{"compound": "CrRh2Sn", "space_group": "#225", "method": "HLE17", "magnetic moment [μB per atom]": 1.09}
{"compound": "TaS2", "space_group": "Pa-3", "method": "HSE06+D3(BJ)", "near-Fermi-level density of states (DOS, window half-width ≈ 0.4 eV) [states/eV per atom]": 0.610}
{"compound": "SrMoAsO2", "space_group": "P4/mmm", "method": "optB88-vdW", "remark": "doubtful: it includes the strain energy of another functional's geometry", "formation energy from the elements [eV/atom]": -1.69}
{"compound": "CoPd2IrGe8", "space_group": "#5", "method": "PET-OMAD-S (machine-learned potential)", "V/N [Å³ per atom]": 16.0}
{"compound": "C4HClN2S2", "space_group": "#14", "method": "r2SCAN+D3(BJ)", "length of lattice vector a [Å]": 7.596, "lattice parameter b [Å]": 11.16, "lattice constant c [Å]": 7.975, "D_calc [g/cm3]": 1.815, "average nearest-neighbour interatomic distance [Å]": 1.351, "lattice parameter β (conventional cell) [degrees]": 107.0}
{"compound": "3R-Ta2CS2", "space_group": "#166", "system": "+1% isotropic strain within the (0001) plane", "method": "HSE06+D3(BJ)", "V/N [Å³ per atom]": 15.2}
{"compound": "Rb3NiH6", "space_group": "Fm-3m", "method": "PBEsol", "V/N [Å³ per atom]": 15.7}
{"compound": "Ag12Sn3Sb", "space_group": "Fmm2", "method": "SOGGA", "remark": "doubtful: it includes the strain energy of another functional's geometry", "formation energy from the elements [eV/atom]": -0.07}
{"compound": "Ca3NbAu4", "space_group": "#123", "method": "PBEsol", "formation energy from the elements [eV/atom]": -0.48}
{"compound": "CrTe2", "space_group": "#58", "system": "+0.5% isotropic strain within the (001) plane", "method": "PBEsol", "remark": "not the ground state", "maximum distance from Cr to its first-shell neighbors [Å]": 2.642, "lattice strain perpendicular to the (001) planes [%]": -0.437}
{"compound": "Ag2AuSb4", "space_group": "C2/m", "method": "r²SCAN", "shortest Au–X distance (X in the first shell) [Å]": 2.811, "maximum distance from Au to its first-shell neighbors [Å]": 2.923}
{"compound": "HgMg3S3Te", "space_group": "#160", "method": "PET-OMat-S (machine-learned potential)", "formation energy from the elements [eV/atom]": -1.00}